Task: estimate the GGA-PBEsol result for Al₈Fe₄Hf (I4/mmm, #139) (at a pressure of 5 GPa).
Answer: DOS near EF (about ±0.4 eV) 0.529 states/eV per atom, spin polarisation near the Fermi level -13.50 %, highest spin moment of any atom 1.198 μB, MAE per atom (> 0 for easy axis) -0.108 meV/atom, MAE per unit volume (positive for easy-axis anisotropy) -1.314 MJ/m³ and local orbital moment on the most magnetic species 0.028 μB

Task: estimate the r²SCAN result for InAl₅Zr₁₂N₆ (P6̄2m, #189).
Answer: DOS near EF (about ±0.4 eV) 0.371 states/eV per atom

Q: What does r²SCAN give for Pd₄ZrHf₂Ge₂Si₂ (Immm, #71)?
A: The DOS near EF (about ±0.4 eV) is 0.297 states/eV per atom, the G_Hill is 86.94 GPa, the VRH-averaged elastic modulus E is 223.2 GPa, the ν_VRH is 0.284, the longitudinal wave speed cL in a polycrystal is 5.382 km/s and the transverse acoustic velocity vT in polycrystalline form is 2.958 km/s.

Q: What does AM05 give for Sn₃Si₄Ge₇ (R3m, #160) (R3m chemical order, 29% hetero-pairs)?
A: The DOS near EF (about ±0.4 eV) is 0.069 states/eV per atom.

Task: estimate the HSE result for Ir6Al5Si (Cmmm) (on the lattice of Co6Al5Si).
Answer: DOS near EF (about ±0.4 eV) 0.374 states/eV per atom

Q: What does GGA-PBEsol give for Sn₂AuPt₉ (P4/mmm, #123) ((001) plane strained biaxially by +1%)?
A: The DOS near EF (about ±0.4 eV) is 0.802 states/eV per atom and the direction-averaged in-plane stress σip (positive for tension) is 1.799 GPa.

Q: What does HSE give for Ta₈N (P4₂/mnm, #136)?
A: The DOS near EF (about ±0.4 eV) is 0.617 states/eV per atom.

Task: estimate the HSE result for TaNb2Ni2Al7 (Cm) (+1.5% uniaxial strain along [010]).
Answer: DOS near EF (about ±0.4 eV) 0.379 states/eV per atom

Q: What does r²SCAN give for LaOsAl4 (Pmma) (+1.2% biaxial strain in the (010) plane)?
A: The DOS near EF (about ±0.4 eV) is 0.384 states/eV per atom and the direction-averaged in-plane stress σip (positive for tension) is 1.741 GPa.

Q: What does r²SCAN give for PtRu (Pmma, #51)?
A: The DOS near EF (about ±0.4 eV) is 1.460 states/eV per atom.

Task: estimate the GFN1-xTB (tight binding) result for Ge₃Si₆C₅ (R3m, #160) (at a pressure of 2 GPa) (remark: doubtful: it relaxed to a cell whose proportions differ from the given one's by over 8%).
Answer: DOS near EF (about ±0.4 eV) 0.295 states/eV per atom

Task: estimate the OFR2 result for PdPt₂Ca₃Sr (R3m, #160) (R3m chemical order, 25% hetero-pairs).
Answer: DOS near EF (about ±0.4 eV) 0.333 states/eV per atom

Task: estimate the DFT-LDA result for SnHgCu₂SSe₃ (Amm2, #38).
Answer: DOS near EF (about ±0.4 eV) 0.325 states/eV per atom

Q: What does GGA-PBEsol give for Ni₂Ru₆Sc₃Mg (R3m, #160)?
A: The DOS near EF (about ±0.4 eV) is 0.848 states/eV per atom.

Task: estimate the r2SCAN+D3(BJ) result for Y₅S₇ (C2/m, #12).
Answer: DOS near EF (about ±0.4 eV) 0.166 states/eV per atom

Q: What does GAM give for Re₂Pt₂Se₅Te₃ (P3m1, #156)?
A: The DOS near EF (about ±0.4 eV) is 0.643 states/eV per atom and the spin polarisation near the Fermi level is 8.63 %.